Calculated properties

[PBEsol] CrB-type ZrAl (remark: not checked against measurements): ballistic-limit conductance per cross-sectional area, current crossing the (001) plane = 0.413 ×10¹⁵ S/m², ballistic-limit conductance per cross-sectional area, current crossing the (100) plane = 0.820 ×10¹⁵ S/m², ballistic-limit conductance per cross-sectional area, current crossing the (010) plane = 0.407 ×10¹⁵ S/m², ballistic-limit conductance per cross-sectional area, current crossing the (110) plane = 0.797 ×10¹⁵ S/m², ballistic-limit conductance per cross-sectional area, current crossing the (101) plane = 0.722 ×10¹⁵ S/m², ballistic-limit conductance per cross-sectional area, current crossing the (011) plane = 0.415 ×10¹⁵ S/m²
[PBEsol] TaIr [Pmma], crystal structure from r²SCAN, cell edges b, c, a in order of increasing length: ballistic-limit conductance per cross-sectional area, current crossing the (111) plane = 0.965 ×10¹⁵ S/m²